First-principles data

r2SCAN with spin-orbit coupling gives monoclinic Na5Bi2H (C2/m) a signed inversion gap at the r2SCAN level (positive if normal, negative if inverted) of -0.33 eV.

HSE06 hybrid DFT gives rhombohedral KBeCl3 (R3m) a calculated Eg of 6.2 eV.

r2SCAN meta-GGA predicts that NaPd2In (Fm-3m) has a volume of 17 Å^3/atom.

r2SCAN+rVV10 gives monoclinic NbO2(ClO2) (C2) (remark: without LO-TO splitting) a highest Γ-point phonon frequency of 970 1/cm.

r2SCAN meta-GGA predicts that cubic Sr2AlSbO6 (Fm-3m) has a ΔEf of -2.8 eV/atom.

r2SCAN+rVV10 predicts that orthorhombic SnI2 (Pnma) has a lowest optical phonon frequency at Γ of 21 1/cm and a highest zone-centre phonon wavenumber with the longitudinal-optical (LO) correction of 151 1/cm.

GGA-PBEsol predicts that LiGaAl (Cmmm) has a volume of 16 Å^3/atom.

HSE06 hybrid DFT gives Cs2KCoH6 (Fm-3m) a calculated direct gap Eg^dir of 4.21 eV.

r2SCAN meta-GGA predicts that cubic RbTeO3 (Fm-3m) has a ΔEf of -1.3 eV/atom.

optB88-vdW predicts that monoclinic Hg2SCN (C2/m) has a magnetization M of 0.0 μB per atom.

GGA-PBEsol gives trigonal YAl2Si2 (P-3m1) a phonon-limited TCR at 300 K of 0.39 % per K.

r2SCAN meta-GGA predicts that double perovskite K2NaAlH6 has a volume of 13 Å^3/atom.

r2SCAN meta-GGA gives rhombohedral Zr2WC2P (R3m) a ρ of 8.61 g/cc, an E_compound − E_competing phases of 100 meV/atom, a cohesive energy of 7.14 eV/atom and a density of states at the Fermi level of 0.54 per eV per atom.

r2SCAN meta-GGA predicts that PbSnTa2S4 (Pmm2) (no spin) has a volume of 22 Å^3/atom.

HSE06 hybrid DFT predicts that orthorhombic AuSbO4 (Cmmm) has a calculated direct gap Eg^dir of 2.67 eV.

the Bethe-Salpeter equation (on r2SCAN's bands) predicts that AsSBr (Ama2) has a BSE binding energy of the lowest singlet exciton of 0.332 eV, an E(first bright exciton) − E(S1) of 0.000 meV, a total oscillator strength density of the lowest-lying bright exciton of 0.28 per nm³ and an oscillator strength of the first bright exciton along its strongest polarization direction of 0.8 per nm³.